Within PBEsol, with the gap widened to HSE06's, TlTmS2 in R-3m (remark: 4f levels left out) is found to have an electronic dielectric constant with a scissor shift to the HSE06 band gap of 6.8 and a static dielectric constant with the band gap corrected to the HSE06 value of 26.8.
cubic boron antimonide (carriers: electrons) was studied in PBEsol, with the gap widened to HSE06's, where its electronic dielectric constant with a scissor shift to the HSE06 band gap equals 10.2 and its static dielectric constant with the band gap corrected to the HSE06 value equals 10.8.
BiSbS3 in Pnma was studied in PBEsol, with the gap widened to HSE06's, where its electronic dielectric constant with a scissor shift to the HSE06 band gap equals 11.9 and its static dielectric constant with the band gap corrected to the HSE06 value equals 70.1.
zircon terbium vanadate was studied in PBEsol, with the gap widened to HSE06's (remark: 4f levels left out), where its electronic dielectric constant with a scissor shift to the HSE06 band gap equals 3.8 and its static dielectric constant with the band gap corrected to the HSE06 value equals 12.1.
CuAlS2 in Pmc21 (carriers: electrons) was studied in PBEsol, with the gap widened to HSE06's, where its electronic dielectric constant with a scissor shift to the HSE06 band gap equals 5.6 and its static dielectric constant with the band gap corrected to the HSE06 value equals 7.6.
Within PBEsol, with the gap widened to HSE06's, rocksalt calcium polonide (carriers: holes) is found to have an electronic dielectric constant with a scissor shift to the HSE06 band gap of 6.9 and a static dielectric constant with the band gap corrected to the HSE06 value of 13.8.
BeAl2C2 in I-42d, No. 122 (carriers: electrons) was studied in PBEsol, with the gap widened to HSE06's, where its electronic dielectric constant with a scissor shift to the HSE06 band gap equals 6.7 and its static dielectric constant with the band gap corrected to the HSE06 value equals 12.8.
tungsten diselenide in R3m, No. 160 (carriers: holes) was studied in PBEsol, with the gap widened to HSE06's, where its electronic dielectric constant with a scissor shift to the HSE06 band gap equals 12.2 and its static dielectric constant with the band gap corrected to the HSE06 value equals 12.4.